| crystal | system | method | remark | result |
|---|---|---|---|---|
| a-InGaZnO (In:Ga:Zn = 4:1:1) | Zn atom (bonded to 4 O at 1.87 to 2.09 Å), quenched, defect-free, sample ID 4 | HSE06 on r2SCAN geometries | such values missed their lab check; a learned potential made the glass | ⁶⁷Zn NMR quadrupolar coupling parameter C_Q 33.8 MHz |
| a-InGaZnO (In:Ga:Zn = 2:3:1) | Zn atom (bonded to 4 O at 1.85 to 2.10 Å), quenched, defect-free, sample ID 1 | LAK on r2SCAN geometries | such values missed their lab check; a learned potential made the glass | ⁶⁷Zn NMR quadrupolar coupling parameter C_Q -26.7 MHz |
| amorphous In-Zn oxide (In:Zn = 1:5) | Zn atom (bonded to 4 O at 1.92 to 2.06 Å) (the lower in coupling of 2 such), defect-free, quenched sample 1 | LAK on r2SCAN geometries | such values missed their lab check; a learned potential made the glass | ⁶⁷Zn NMR quadrupolar coupling parameter C_Q -20.3 MHz |
| InGaZnO4 in a low-density amorphous state at 4.75 g/cm³ | Zn atom (bonded to 3 O; to 4 O without the defect; 2.94 Å from the defect) at interstitial H (charge +1; as a hydroxyl; nearest metals Ga at 2.4 Å, In at 2.7 Å, Zn at 2.9 Å, In at 2.9 Å and Zn at 3.2 Å) | LAK on r2SCAN geometries | such values missed their lab check; a learned potential made the glass | ⁶⁷Zn NMR quadrupolar coupling parameter C_Q 49.3 MHz |
| amorphous oxide of Ga and Zn in the atomic ratio 1:5 | Zn atom (bonded to 4 O; 3.71 Å from the defect) at an O vacancy (charge 0; the missing O was bonded to 4 Zn; nearest metals Zn at 1.6 Å, Zn at 1.7 Å, Zn at 1.7 Å, Zn at 1.9 Å and Zn at 3.7 Å) | r²SCAN | such values missed their lab check; a learned potential made the glass | ⁶⁷Zn NMR quadrupolar coupling parameter C_Q 30.2 MHz; electric-field-gradient (EFG) asymmetry η 0.45 |
| a-InGaZnO (In:Ga:Zn = 5:1:3) | Zn atom (neighbours O at 1.92, 1.95 and 1.99 Å; H at 1.71 Å; nearest metal In at 3.21 Å; 1.71 Å from the defect) at interstitial H (charge -1; as H on metal; nearest metals Zn at 1.7 Å, In at 1.9 Å, In at 2.9 Å, Zn at 3.1 Å and In at 3.5 Å) | r²SCAN | such values missed their lab check; a learned potential made the glass; usually not the lowest form at this charge; includes a lasting rearrangement of the glass | ⁶⁷Zn NMR quadrupolar coupling parameter C_Q -13.4 MHz; electric-field-gradient (EFG) asymmetry η 0.79 |
| amorphous oxide of In and Zn in the atomic ratio 1:2 | Zn atom (bonded to 4 O; 2.19 Å from the defect) at an O vacancy (charge +2; the missing O was bonded to 3 In and 2 Zn; nearest metals Zn at 2.2 Å, In at 2.4 Å, In at 2.4 Å, Zn at 2.4 Å and In at 2.6 Å) | LAK on r2SCAN geometries | such values missed their lab check; a learned potential made the glass; the sign means little, as η is near 1 | ⁶⁷Zn NMR quadrupolar coupling parameter C_Q -12.5 MHz |
| a-InGaZnO (In:Ga:Zn = 2:1:1) | Zn atom (bonded to 5 O; 3.73 Å from the defect) at an O vacancy holding one H (charge +1; as H on metal; the missing O was bonded to 2 Ga and 1 Zn; nearest metals Ga at 1.9 Å, Zn at 1.9 Å, Ga at 2.4 Å, Ga at 2.4 Å and Ga at 3.4 Å) | HSE06 on r2SCAN geometries | such values missed their lab check; a learned potential made the glass | ⁶⁷Zn NMR quadrupolar coupling parameter C_Q -20.8 MHz |